First-principles data

RbSc15O4 (P-6m2) was studied in r²SCAN (remark: the magnetic order is undecided), where its largest atomic magnetic moment equals 0.48 Bohr magnetons, its saturation magnetic polarisation J_s equals 0.23 T, its absolute value of the spin polarization at E_F equals 12 % and its energy of the lowest non-ferromagnetic order relative to the ferromagnetic state equals 0.0 meV per magnetic atom.
KAcS2 (R-3m) (carriers: electrons) was studied in HSE, where its HSE06 conduction-band effective mass in the light-mass direction equals 0.58 m_0, its HSE06 electron effective mass along the heaviest direction equals 0.66 m_0, its assured DOS mass m_d* for electrons from HSE06 equals 1.43 m_0, its HSE06 Fermi surface complexity factor for electrons equals 3.6, its assured n-type complexity factor calculated with the HSE06 hybrid functional equals 3.6 and its HSE06 minimum direct CB1–CB2 splitting near the CBM equals 2.07 eV.
PdCrO4 (Pmn21) was studied in r²SCAN (remark: the magnetic order is undecided), where its net spin moment equals 0.00 μ_B/atom.
The (010) surface plane of Zn12ScZrTi4O7N11 (Pc) (slab: large) was studied in RPBE, where its DFT-RPBE adsorption energy E_ads of C equals 3.57 eV.
Within r²SCAN, LaBiO2Se (I41/amd) is found to have a hydrogenic donor binding energy of 6.1 meV, a donor Bohr radius of 20.6 Å and a static dielectric constant for point-charge screening of 56.9.
Sn16OTe15 (Im-3m) (compare: mixture) was studied in RPBE against the same mixture relaxed again, where its energy above the competing-phase mixture (RPBE) equals 70 meV/atom.
Ta2B (I4/m) (temperature: 1500) was studied in PET-MAD corrected by r2SCAN, by classical dynamics, where its average linear CTE (300–1500 K, MD with a DFT-corrected MLIP) equals 6.7 10⁻⁶/K.
BaMg3Al2Ge2O10Cl2 (C2) was studied in r²SCAN, where its mass per unit volume equals 3.96 g/cm³, its energy relative to the most stable decomposition products equals 26 meV/atom and its cohesive energy of the solid equals 5.39 eV/atom.
BaLaBiBeS5 (P212121) was studied in HSE, where its calculated band-gap energy equals 2.76 eV.
The (100) surface plane of GeSeS (I212121) was studied in r2SCAN+rVV10, where its ionisation energy equals 6.07 eV.
Within r²SCAN, V_N (q = 0) in Mn4FeCr7N12 (P4mm) is found to have a M_tot(with vacancy) − M_tot(pristine) of 0.45 Bohr magnetons.
H_i in LiGaO2 (Fd-3m) was studied in the study of a defect in HSE06 (with r2SCAN's lattice and size correction), where its donor ionisation energy E_C − E_D calculated with HSE06 equals 0.62 eV, its HSE06 defect acceptor level above the VBM equals 5.25 eV, its HSE06 energy separation between the deepest defect level and the nearest band edge equals 0.62 eV and its HSE06 ΔE_form(H_i, q = +1) at the top of the valence band with the chemical potential taken from H2 gas equals -2.06 eV.
The (131) surface plane of Th2RhCu2 (Cmcm) was studied in GGA-PBEsol, where its vacuum work function equals 3.52 eV.
Within HSE, GdCu18In9Ga8O36 (P3m1) is found to have a calculated band-gap energy of 1.91 eV.
Within r²SCAN, the (100) surface plane of Ca4Nb2O9 (P21/c) is found to have a surface energy of 1.11 J m-2.
A neutral Nb vacancy in LiNbO2 (P-6m2) was studied in r²SCAN, where its M_tot(with vacancy) − M_tot(pristine) equals 1.32 Bohr magnetons.
Within r2SCAN+rVV10, the (20-3) surface plane of ZnTiN2 (P21) is found to have a surface energy of 1.84 J m-2.
The (001) surface plane of La2PbBi (Pmmn) was studied in RPBE, where its DFT-RPBE adsorption energy E_ads of N equals -0.90 eV.
corundum-type In2O3 (R-3c) was studied in HSE, where its calculated minimum direct energy gap equals 2.78 eV, its calculated SOC-corrected band gap equals 2.78 eV, its mass per unit volume equals 7.27 g/cm³ and its energy relative to the most stable decomposition products equals 26 meV/atom. In the lab, In2O3 (R-3c) shows an optical gap of 3.7 eV (corundum (α)) and a density of 7.3115 g/cm³ (α, corundum). In the lab, In2O3 (cubic, Ia-3) shows a band gap of 2.8 eV (direct).
Within r²SCAN, the (110) surface plane of L21 Co2FeGa is found to have a surface energy of 2.23 J m-2.
Within r²SCAN, the (001) surface plane of Ta2WCo3Ga2As (C222) (without spin polarization) (remark: may be polar) is found to have a surface energy of 2.91 J m-2.
Mg31Pd2Zr15O64 (P1) was studied in r²SCAN, where its formation energy equals -3.08 eV/atom.
GeSe (Pnnm) was studied in r2SCAN+D4, where its mass per unit volume equals 5.20 g/cm³ and its energy relative to the most stable decomposition products equals 9 meV/atom. In the lab, GeSe (orthorhombic, Pnma) shows a density of 5.56 g/cm³.
Within r2SCAN+rVV10, LiGaAlSbO6 (Pna21) is found to have a net spin moment of 0.00 μ_B/atom.
SiS2 (P21/c) was studied in r2SCAN+rVV10, where its lowest hole effective mass in any crystal direction equals 1.42 m_0, its highest hole effective mass in any crystal direction equals 4.88 m_0, its depth of the highest opposite-spin valence state below the valence band maximum equals 0.00 eV and its splitting between the top two valence bands at the VBM equals 0.11 eV.
The (100) surface of half-Heusler ScNiSb (F-43m) (no spin) was studied in r2SCAN+rVV10 (remark: may be polar), where its surface energy equals 1.79 J m-2.
Sc6MoO12 (R-3) was studied in the study of doping limits (r2SCAN, against HSE06's band edges), where its p-type doping limit above the VBM equals 2.08 eV.
Within r²SCAN, TiCo6Al (Fm-3m) is found to have a largest atomic magnetic moment of 1.48 Bohr magnetons, a saturation magnetic polarisation J_s of 0.92 T and an absolute value of the spin polarization at E_F of 66 %.
ZrTi2N3 (Fddd) was studied in r²SCAN, where its bulk modulus B equals 272 GPa.
The (210) surface plane of Be2NiMnAl2O8 (P21/m) was studied in r2SCAN+U (remark: may be polar), where its surface energy equals 2.00 J m-2.
Ni6Ag3Cd2In13 (P-3m1) was studied in r²SCAN, where its net spin moment equals 0.00 μ_B/atom.
Within r²SCAN, Ti2ZnPb (Cmmm) is found to have a formation energy of 0.08 eV/atom.